Computed values

SnSb, (001) slab, thickness ≈ 9 Å, Ge substituted for the outermost Sn
functional: PBEsol
work function: 4.57 eV

monoclinic CdHgIn2Al2O8 (Pm, No. 6)
functional: PBE
theoretical band gap: 0.50 eV

orthorhombic La2Ni2Ga3Al (Cmmm, No. 65)
functional: MACE-MPA-0 (machine-learned potential)
volume: 20.0 Å³/atom

cubic K2S (Fm-3m, No. 225), (111) face, 8.3 Å slab
functional: MACE-MPA-0 (machine-learned potential)
surface energy: 0.19 J/m2

rhombohedral CoNi (R-3m, No. 166), (11-20) face, 4.9 Å slab
functional: r2SCAN+rVV10
density of states within about 0.2 eV of the Fermi level: 1.043 states/eV per atom
largest spin moment on one atom: 2.058 μB

trigonal HfTiVN3 (P3m1, No. 156), neutral v_Hf, 24 atoms per supercell, pure elements as reference
functional: optB88-vdW
remark: doubtful: it includes the strain energy of another functional's geometry
formation energy: 1.82 eV

tetragonal YInN2 (P4/mmm, No. 123), (110) face, 9.5 Å slab
functional: LDA
remark: doubtful
density of states within about 0.2 eV of the Fermi level: 0.058 states/eV per atom

Hf4C3N (Cmmm), B substituting for N, 1 in 4
functional: PBEsol
lattice constant a: 6.505 Å
lattice constant b: 9.199 Å
lattice constant c: 3.254 Å
mean distance from the doped site to its 6 nearest neighbours: 2.329 Å
change in volume per atom: 1.090 %

rhombohedral Cd3Hg2S3Se2 (R3m, No. 160), (11-20) face, 8.6 Å slab
functional: PBE+D3(BJ)
remark: doubtful: it includes the strain energy of another functional's geometry
surface energy: 0.42 J/m2

B1 ScN, (001) face, 9.0 Å slab
functional: r2SCAN
theoretical smallest direct gap: 0.453 eV
lab value: bulk ScN (rock-salt, Fm-3m): smallest direct gap 2.1 eV

orthorhombic Ta2Mo (Fmmm, No. 69), (001) face, 20.4 Å slab
functional: PW91
work function: 4.70 eV

orthorhombic Hf3Ni2Si3 (Cmcm, No. 63)
functional: r2SCAN+rVV10
density of states within about 0.4 eV of the Fermi level: 0.456 states/eV per atom